Within PBEsol, PtAuInSn [P3m1] is found to have a 300 K nanowire resistivity for a square cross section 8 nm on a side of 17.0 μΩ·cm.
Within PBEsol, rhombohedral Zr2PPo [R-3m] is found to have a 300 K nanowire resistivity for a square cross section 8 nm on a side of 34.5 μΩ·cm.
Within PBEsol, ThGeSe [I4/mmm] is found to have a 300 K nanowire resistivity for a square cross section 8 nm on a side of 46.4 μΩ·cm.
tetragonal GaHf2SbTe2 [P-4m2] was studied in PBEsol, where its 300 K nanowire resistivity for a square cross section 8 nm on a side equals 88.3 μΩ·cm.
cubic LiMgSi [F-43m] was studied in PBEsol, where its 300 K nanowire resistivity for a square cross section 8 nm on a side equals 29.3 μΩ·cm.
tetragonal TiPd3 [I4/mmm] was studied in PBEsol, where its 300 K nanowire resistivity for a square cross section 8 nm on a side equals 20.1 μΩ·cm.
Within PBEsol, Zr2Cd [I4/mmm] is found to have a 300 K nanowire resistivity for a square cross section 8 nm on a side of 40.4 μΩ·cm.
Within PBEsol, tetragonal LiMg3InAl [P4mm] is found to have a 300 K nanowire resistivity for a square cross section 8 nm on a side of 14.9 μΩ·cm.
rhombohedral CaSiH [R-3m] was studied in PBEsol, where its 300 K nanowire resistivity for a square cross section 8 nm on a side equals 56.3 μΩ·cm.
Within PBEsol, orthorhombic BaAu [Pnma] is found to have a 300 K nanowire resistivity for a square cross section 8 nm on a side of 55.0 μΩ·cm.
Within PBEsol, Nb2GaSb3 [P-4m2] is found to have a 300 K nanowire resistivity for a square cross section 8 nm on a side of 99.3 μΩ·cm.
Ni3InPbS2 [R-3m] was studied in PBEsol, where its 300 K nanowire resistivity for a square cross section 8 nm on a side equals 83.0 μΩ·cm.
Within PBEsol, trigonal TcRh2 [P-3m1] is found to have a 300 K nanowire resistivity for a square cross section 8 nm on a side of 11.1 μΩ·cm.
Within PBEsol, rhombohedral Sc2TiSb3 [R-3m] is found to have a 300 K nanowire resistivity for a square cross section 8 nm on a side of 56.7 μΩ·cm.
Within PBEsol, TiMoH4 [P4/mmm] is found to have a 300 K nanowire resistivity for a square cross section 8 nm on a side of 22.2 μΩ·cm and a phonon-limited resistivity–density product at 300 K of 110.6 μΩ cm g/cm³.
Within PBEsol, CuIn [P6/mmm] is found to have a 300 K nanowire resistivity for a square cross section 8 nm on a side of 17.1 μΩ·cm.